DFT results

compound & symmetry & case & theory & remark & result \\
\hline
Sn adatom on free-standing graphene with a divacancy having 4 edge C atoms substituted by O & - & - & rev-vdW-DF2 on r²SCAN+rVV10 geometries & the same calculation in r2SCAN+rVV10 missed its lab check & depth of the deepest binding site below the free-atom energy (positive if bound) 1.18 eV; energy at the penetration transition state, referenced to the free atom 0.70 eV; most favourable site energy, adatom on the perfect sheet taken as zero -0.71 eV; E$_{TS}$ for penetration vs. adatom on the pristine sheet 1.17 eV \\
2×1 reconstruction of the Si$_{0.5}$Ge$_{0.5}$ (100) surface terminated with one chlorine per dimerized atom & - & reaction AsH3 → AsH2* + H*, 1.22 nm² supercell, gas pressure 10 Pa & transition-state theory on optB88-vdW//r²SCAN+rVV10 & r2SCAN+rVV10 missed its lab check on sticking probabilities; one random arrangement of the alloy; with estimated vibrations & log10 k$_{fwd}$ (k$_{fwd}$ in s⁻¹, adsorbed reactant) at 250 °C -3.9 \\
solid Zr(C8H14NO2)2(OtBu)2 (C8H14NO2 has SMILES CC1(C)COC(C(C)(C)[O-])=N1) & - & crystalline molecular solid, P21/c, 4 formula units per primitive unit cell, crystallographic disorder removed in the model & rev-vdW-DF2 & - & dens. 1.251 g/cc; lattice parameter (unique axis) 18.765 Å \\
non-crystalline SiO$_2$ carrying 4.1 OH per nm² of surface & - & surface O atom (bonded to Si, and to Hf of the adsorbate; 0.2 Å below the adsorbate-free surface's top heavy atom; one of 3 alike) beside the adsorbed product of the step O-H* + (O)2Hf(NEtMe)2* → (O)3Hf(NEtMe)* + HNEtMe (earlier: Hf(NEtMe)4 binds at O-H and loses NEtMe as HNEtMe, then the grafted group loses NEtMe as HNEtMe to another O-H), 0.69 nm⁻² coverage & r²SCAN on r²SCAN+rVV10 geometries & one small patch, and a learned potential made the glass; the surface is metastable, as it has a lower form; the product may have lower forms & atoms-in-molecules (AIM) charge on O in the ground state -1.49 e; atoms-in-molecules (AIM) charge on O with the core vacancy present and its charge counted -0.85 e; CLS_max − CLS_min for O 1s over like atoms (initial state) 0.21 eV \\
diamond cubic elemental silicon & - & Si vacancy (VSi), lowest formation energy configuration for each q & HSE06 & the spin is unsure & P$_{min}$ (q = -1, E$_F$ at VBM), lowest principal value of the elastic dipole tensor P$_{ij}$ (P > 0 for expansion) -25.8 eV; P$_2$ (principal elastic dipole components ordered P$_1$ ≤ P$_2$ ≤ P$_3$, positive = expansive), q = -1, E$_F$ = E$_{VBM}$ -11.0 eV; most positive principal value of the elastic dipole tensor for charge state -1, Fermi level pinned at the VBM (positive for an expansive defect) -4.0 eV \\
fluorinated bixbyite In$_2$O$_3$(111) with 3.4 F/nm² & - & reaction InCl* + F* + HCl(g) → InCl2* + HF(g) at a top In atom (originally bonded to 3 O and 3 F), surface unit cell of 1.78 nm² & HSE06-D3(BJ)//r²SCAN+rVV10 & not checked against measurements; a state may be metastable & ligand uptake energy (negative = exothermic) -0.52 eV \\
cluster of 4 Cu atoms on a single layer of 1T-PtSe$_2$ & - & no reaction with the surface & rev-vdW-DF2 & the same calculation in r2SCAN+rVV10 missed its lab check & energy of the heaped or upright form less the flat-lying form 0.17 eV \\
W (110), bare & - & MoCl5 adsorbed on a full inhibitor layer of hexafluoroacetylacetone (enol) (bound by Hhfac → C5HO2F6* + ½ H2; 2.0 per nm²), less one molecule per cell,, 1.48 nm² surface unit cell & r²SCAN+rVV10 & - & minimum Cl(molecule)–W(surface) distance 2.50 Å; minimum Mo(molecule)–W(surface) distance 2.60 Å; z(Mo, precursor) − z(top heavy atom, undisturbed layer) -2.2 Å; Q$_{Bader}$(adsorbate) -1.74 e \\
the gas-phase reaction Ti(NMe2)3(OiPr) → Ti(NMe2)3 + OiPr & - & - & ωB97M-V//PBE0-D3(BJ) & not checked against measurements; unsure, as CCSD(T) disagrees & DH_298 (bond dissociation enthalpy) 431.5 kJ/mol; reaction Gibbs free energy at 298 K and 1 bar 378 kJ/mol; reaction Gibbs free energy at 500 K and 1 bar 339 kJ/mol; reaction Gibbs free energy at 700 K and 1 bar 301 kJ/mol \\
aqueous cleavage of the B-N bond of B(OH)2-NHB(NH2)2 (a cluster model of boron nitride) by HF with H3O⁺ & - & with 3 extra water molecules treated explicitly, 1 mol L⁻¹ preassembled etchant, via an associative pathway & ωB97M-V/SMD//B3LYP-D4 & this method missed its lab check; the change with temperature is unreliable & Gibbs free energy of activation ΔG‡ at 80 °C for the greatest climb from the reactants or any previously reached minimum 40.3 kJ/mol; log₁₀(k$_{TST}$/s⁻¹) per bond (80 °C, [preassociated etchant] = 1 M) 6.9 \\
rutile TiO2 with 2 Al for Ti and 2 interstitial H in 8 formula units & - & lowest arrangement found, stress-free, space group P1, the ideal rutile cell's axes a ≤ b & LDA & the same calculation in r2SCAN+rVV10 missed its lab check; undoped rutile TiO2 comes out much too soft & soft-mode frequency (E ∥ a) 153 cm^-1; soft-mode frequency (E ∥ b) 116 cm^-1; soft-mode wavenumber along c 137 cm^-1; proportion of the ionic dielectric response along a arising from the soft phonon 0.22; soft-mode fraction of the ionic dielectric tensor component ε$_{ion}$,bb 0.33; soft-mode fraction of the ionic dielectric constant along c 0.41 \\
Lu5Ge3 & P63/mcm & r2SCAN structure & HSE06 & - & product of bulk resistivity and electron mean free path for current along a, with constant mean free path 43.7 ×10⁻¹⁶ Ω m²; ρλ along the c axis at constant λ 29.8 ×10⁻¹⁶ Ω m²; resistivity-mean free path product ρλ in the constant-λ approximation (from the orientationally averaged conductivity) 37.8 ×10⁻¹⁶ Ω m² \\